Computed values

* scandium bismuth selenide (ScBiSe₃) (space group P1̄), cell parameters taken from ScBiS₃: hybrid DFT (HSE06) computed direct gap Eg,dir 1.747 eV
* strontium bismuth tin oxide (SrBi₂SnO₆) (space group R3), (101̄0) biaxial strain, ε = -0.8%: DFT (PBEsol) (remark: doubtful) orientationally averaged effective hole mass (harmonic average) 9.252 m_e
* Y₇Ni₂TeSe (space group Imm2), uniaxial strain ∥ [001]: +1%: r2SCAN+rVV10 (remark: doubtful: the average over energy may be far from the value at the Fermi level itself, and can even change the other way) density of electronic states g(E) within roughly 0.4 eV on either side of the Fermi level 0.826 states/eV per atom
* SrFe2Se4 (space group I4/m): SevenNet-0 (machine-learned potential) lowest ω_opt(Γ) (< 0 if imaginary) -48.15 1/cm
* lead hafnium niobium selenide (Pb₂HfNbSe₆) (space group P4/mmm): MACE-MPA-0 (machine-learned potential) (remark: without LO-TO splitting) maximum zone-center phonon frequency (no LO-TO splitting) 245 1/cm
* V₅CN₄ (space group R3̄m): MACE-MPA-0 (machine-learned potential) (remark: without LO-TO splitting) maximum zone-center phonon frequency (no LO-TO splitting) 538 1/cm
* sodium barium vanadium fluoride (NaBaVF₆) (space group P312), (0001) biaxial strain, ε = -0.5%: TASK net magnetization 0.22 Bohr magnetons per atom
* C₂₀H₂₀S₂ (space group P1̄), under 2 GPa: r2SCAN+D3(BJ) (remark: doubtful: two programs disagree under rVV10) electron effective mass m* 2.27 m_e
* AuCu₂GeTe₄ (space group I4̄2m), (001) biaxial strain, ε = +2%: DFT-LDA density of electronic states g(E) within roughly 0.2 eV on either side of the Fermi level 0.504 states/eV per atom
* CaZrO3 (space group I4/mcm): hybrid DFT (HSE06) formation energy per atom -3.41 eV per atom; vs observed: CaZrO3 (perovskite, Pnma): formation enthalpy = -1766.9 kJ/mol (298.15 K)
* potassium hexafluoroaluminate (space group Fm3̄m), (001) biaxial strain, ε = +1%: DFT (PBEsol) atomic volume 16.0 A^3/atom
* Nb₃VO₈F₄ (space group Pmm2): DFT (PBEsol) computed direct gap Eg,dir 1.767 eV